First-principles data

[PBE] InAlAsSb (space group Pmm2): unit-cell parameter a = 4.348 Å, lattice constant b = 4.397 Å, lattice constant c = 6.206 Å, mass density = 4.737 g cm⁻³, mean distance to the closest neighbouring atom = 2.617 Å
[PBE] ordered Ga₀.₆Al₀.₄As₀.₆Sb₀.₄ (space group #119), pressurized to 3 GPa: unit-cell parameter a = 4.137 Å, lattice constant c = 29.14 Å, mass density = 4.871 g cm⁻³, mean distance to the closest neighbouring atom = 2.505 Å, shortest Sb nearest-neighbour distance = 2.605 Å, longest Sb–X distance (X = first-shell neighbor) = 2.613 Å
[PBE] Zn₂Mg₅O₇ (space group #139): unit-cell parameter a = 3.025 Å, lattice constant c = 29.89 Å, mass density = 4.422 g cm⁻³, mean distance to the closest neighbouring atom = 2.125 Å, shortest Mg nearest-neighbour distance = 2.105 Å, longest Mg–X distance (X = first-shell neighbor) = 2.139 Å
[PBE] TiZr₂Ba₃O₉ (space group #164): unit-cell parameter a = 5.876 Å, lattice constant c = 7.204 Å, mass density = 6.061 g cm⁻³, mean distance to the closest neighbouring atom = 2.222 Å
[PBEsol] ordered Sc₀.₅In₀.₅N (space group #166), (0001) biaxial strain, ε = +2.4%: unit-cell parameter a = 3.330 Å, lattice constant c = 15.36 Å, mass density = 6.343 g cm⁻³, mean distance to the closest neighbouring atom = 2.291 Å, shortest N nearest-neighbour distance = 2.272 Å, longest N–X distance (X = first-shell neighbor) = 2.348 Å
[PBE] Ga₂Pt₂Y (space group #139): unit-cell parameter a = 4.145 Å, lattice constant c = 10.76 Å, mass density = 11.11 g cm⁻³, mean distance to the closest neighbouring atom = 2.641 Å, shortest Y nearest-neighbour distance = 3.183 Å, longest Y–X distance (X = first-shell neighbor) = 3.397 Å
[PBE] CsCl-type CoFe: unit-cell parameter a = 2.842 Å, mass density = 8.307 g cm⁻³, mean distance to the closest neighbouring atom = 2.461 Å [measured: a = 2.85 Å (simple cubic), density 8.23 g/cm³ (wairauite, calculated from X-ray cell)]
[PBE] ordered Ge₀.₅Si₀.₅O₂ (space group #14), under uniaxial strain of -0.5% in the [100] direction: unit-cell parameter a = 5.131 Å, lattice constant b = 4.365 Å, lattice constant c = 5.149 Å, mass density = 5.197 g cm⁻³, mean distance to the closest neighbouring atom = 1.794 Å, shortest O nearest-neighbour distance = 1.764 Å
[r²SCAN+D3(BJ)] Hf2ZrS5Se (space group P3m1), +1.5% biaxial strain in the (0001) plane: unit-cell parameter a = 3.712 Å, lattice constant c = 17.61 Å, mass density = 5.432 g cm⁻³, mean distance to the closest neighbouring atom = 2.570 Å, shortest S nearest-neighbour distance = 2.542 Å, longest S–X distance (X = first-shell neighbor) = 2.572 Å
[PBE+D3(BJ)] GaAlSeS (space group P3m1), -1.2% biaxial strain in the (0001) plane: unit-cell parameter a = 3.614 Å, lattice constant c = 15.94 Å, mass density = 3.826 g cm⁻³, mean distance to the closest neighbouring atom = 2.383 Å, shortest Se nearest-neighbour distance = 2.422 Å, longest Se–X distance (X = first-shell neighbor) = 2.434 Å
[PBEsol] Ge3N4 (space group I-43d): unit-cell parameter a = 6.808 Å, mass density = 5.766 g cm⁻³, mean distance to the closest neighbouring atom = 1.848 Å, shortest Ge nearest-neighbour distance = 1.848 Å, longest Ge–X distance (X = first-shell neighbor) = 1.848 Å [measured: Ge3N4 (rhombohedral, R-3): density 5.25 g/cm³ (pycnometry)]
[PBE] AlGaInN₃ (space group #156), (0001) biaxial strain, ε = -2.25%: unit-cell parameter a = 3.218 Å, lattice constant c = 8.245 Å, mass density = 5.695 g cm⁻³, mean distance to the closest neighbouring atom = 1.953 Å, shortest Ga nearest-neighbour distance = 1.970 Å, longest Ga–X distance (X = first-shell neighbor) = 1.976 Å
[PBE+D3(BJ)] WMoS3Se (space group P3m1): unit-cell parameter a = 3.181 Å, lattice constant c = 12.27 Å, mass density = 7.025 g cm⁻³, mean distance to the closest neighbouring atom = 2.425 Å, shortest Se nearest-neighbour distance = 2.518 Å, longest Se–X distance (X = first-shell neighbor) = 2.518 Å
[PBE+U] TbCo7O12 (space group Im-3): unit-cell parameter a = 7.165 Å
[r2SCAN] ordered Hf₀.₅Zr₀.₅TaSi₂ (space group #25), (001) biaxial strain, ε = -2%: unit-cell parameter a = 2.980 Å, lattice constant b = 8.336 Å, lattice constant c = 5.441 Å, mass density = 9.139 g cm⁻³, mean distance to the closest neighbouring atom = 2.698 Å, shortest Si nearest-neighbour distance = 2.660 Å
[PBEsol] delta2-molybdenum mononitride, (0001) biaxial strain, ε = +0.75%: unit-cell parameter a = 2.854 Å, lattice constant c = 5.615 Å, mass density = 9.220 g cm⁻³, mean distance to the closest neighbouring atom = 2.165 Å, shortest N nearest-neighbour distance = 2.165 Å, longest N–X distance (X = first-shell neighbor) = 2.165 Å [measured: unstrained MoN (hexagonal): density 9.2 g/cm³ (298 K)]